SiH2Cl2 adsorbate on a bare m-ZrO2(001) slab, molecularly adsorbed at 0.93 per nm²
functional: r2SCAN+rVV10
remark: the surface is metastable, as it has a lower form; at best metastable, as a reacted form is lower in r2SCAN+rVV10; a bond of the surface opens
shortest interfacial Cl-Zr bond, adsorbate Cl to substrate Zr: 2.68 Å
shortest interfacial H-Zr bond, adsorbate H to substrate Zr: 2.21 Å
shortest interfacial Si-O bond, adsorbate Si to substrate O: 1.63 Å
largest change in silicon-chlorine bond length on adsorption: 0.277 Å
largest change in silicon-hydrogen bond length on adsorption: 0.059 Å